DFT results

Crystal & Space group & Case & Theory & Remark & Result & expt. \\
\hline
Si$_{2}$ON$_{2}$ & Cmc2$_{1}$, no. 36 & La-for-Si substitution & DD-RSH-CAM & the carriers may be the host's own; less sure for a partly filled d or f shell; the host's gap may be too wide; this method missed its lab check & transition level above valence band (0/-1) 3.04 eV; transition level below conduction band (0/-1) 5.07 eV & - \\
wurtzite CdS & - & Ag-for-Cd substitution & DD-RSH-CAM & a charge may not be stable; less sure for a partly filled d or f shell; a lower state may be missing; this method missed its lab check & transition level above valence band (+1/0) 0.63 eV; transition level below conduction band (+1/0) 2.18 eV; transition level above valence band (0/-1) 0.80 eV; transition level below conduction band (0/-1) 2.01 eV & CdS (P63mc): defect level above the valence band 260 meV (for Ag, acceptor) \\
GeSi3 & P-4m2 & As on Ge's site, an ordered alloy & HSE06 & a less sure level; may be too deep; this method missed its lab check & transition level above valence band (+1/0) 0.81 eV; transition level below conduction band (+1/0) 0.11 eV & - \\
alpha-Si$_{3}$N$_{4}$ & - & Li-for-Si substitution, substitutional on Wyckoff letter c (multiplicity 6), nitrogen coordination number 4, mean neighbour distance 1.74 Å & HSE06 & the host's gap may be too narrow & transition level above valence band (0/-1) 0.95 eV; transition level below conduction band (0/-1) 5.18 eV; transition level above valence band (-1/-3) 2.67 eV; transition level below conduction band (-1/-3) 3.46 eV & - \\